Relaxed structures from a DFT study of the gas-phase protolysis Ni(CH2CHCH2)Cp + CH3SH → Ni(CH2CHCH2)(CH3S) + CpH

They can include metastable forms and fragments. Learned potentials proposed many of the starting structures.

The products' complex (9 C, 14 H, 1 Ni and 1 S atoms, singlet), relaxed in ωB97X-D3(BJ):
25
pbc="F F F"
Ni -0.406 0.169 0.11
C -1.473 1.806 -0.186
H -2.221 1.459 -0.91
H -1.868 2.367 0.663
C -0.14 2.024 -0.607
H 0.523 2.658 -0.008
C 0.411 1.113 -1.512
H 1.485 1.116 -1.707
H -0.225 0.665 -2.286
C 1.232 -1.025 0.92
H 0.873 -1.004 1.95
C 2.569 -0.566 0.494
H 3.241 0.028 1.116
C 2.811 -1.005 -0.756
H 3.711 -0.813 -1.345
C 1.634 -1.794 -1.261
H 1.913 -2.854 -1.413
C 0.643 -1.709 -0.124
H -0.228 -2.36 -0.037
C -3.247 0.314 1.838
H -3 1.255 2.352
H -3.92 -0.262 2.49
H -3.789 0.547 0.909
S -1.78 -0.694 1.537
H 1.252 -1.436 -2.23
